| compound | case | theory | remark | result |
|---|---|---|---|---|
| 4H-SiC(000-1), with one H on each top C atom | O atom (in HO2; bonded to H and O) of reacted O2 (turned into HO2 (with H from the slab, on C)), coverage 1.02 per nm² | r2SCAN ΔSCF on r2SCAN+rVV10 geometries | not checked against measurements; other products may be lower; less sure, as electrons probably drifted into a level that the hole pulls down | ΔE_B(O 1s) relative to O bound to 2 H in H2O(g) -3.88 eV; final-state contribution to the O 1s core-level shift relative to O bonded to 2 H in gas-phase H2O -4.50 eV |
| nitridated SiO2 on Si0.75Ge0.25(110) strained to Si | O atom (bonded to 2 Si at 1.60 to 1.66 Å with an angle of 157°; 3.1 Å from the defect's centre; 0.7 Å into the amorphous SiO2 from the interface) at a Si dangling bond (backed by two Si and one Ge) (charge -1; 0.3 Å into the Si0.75Ge0.25 from the interface) in a stack | HSE06 ΔSCF | atoms' shifts narrowly missed their lab check; one small model of the interface | O 1s BE shift vs. the same atom without the defect -0.59 eV |